## CoNiGeSi in Pm
PET-OMat-S (machine-learned potential) results
bulk modulus B: 160 GPa

## Co2NiSi6 in I4/mmm, +1.6% biaxial strain in the (110) plane, other dimensions held
GFN1-xTB (tight binding) results
strain energy: 6.113 meV atom⁻¹
⟨σ_∥⟩ (tension positive): 4.062 GPa